According to Boltzmann equation in r2SCAN, tetragonal Ra$_2$HfSi$_2$O$_8$ (P4bm, tetragonal) (temperature: 300) has an average phonon broadening relative to mode frequency at 300 K from the BTE with the r2SCAN functional of 8.02 %.
At the r2SCAN+U with independent particles and r2SCAN+U's gap level, tetragonal Fe$_3$O$_4$ (P4$_1$, tetragonal) (gap: own, wavelength: 700, thickness: 300) shows a polarization-dependent absorption edge shift of 0.04 eV, an α(700 nm) of 2.00 per μm, a theoretical maximum solar cell efficiency for a film 300 nm thick of 21.7 % and an ε$_∞$ (IPA) of 6.21.
At the the Boltzmann equation for a metal (on r2SCAN's electron-phonon coupling, with PBEsol's spin-orbit correction) level, monoclinic La$_2$In$_2$BiSb$_3$ (Pm, monoclinic) (spin-orbit: if heavy) shows a ρ$_{ph}$(300 K) from r2SCAN with any SOC correction of 46.74 μΩ·cm, a phonon-limited electrical resistivity at 300 K in the lowest-resistivity direction of 31.74 μΩ·cm, a maximum-to-minimum directional resistivity ratio of 10.31, an electron λ$_{mfp}$ (300 K, r2SCAN, any SOC correction applied) of 7.3 nm, a Drude relaxation time at 300 K (r2SCAN, with any spin-orbit correction) of 9.3 fs and a ρ(300 K) for 8 nm × 8 nm wire (r2SCAN, SOC-corrected where applicable) of 57.3 μΩ·cm.
According to HSE, monoclinic La$_4$LuBiV$_6$O$_{24}$ (C2, monoclinic) (temperature: 300) has a κ$_L$ along c at 300 K (HSE06, phonon BTE) of 1.43 W/(m·K).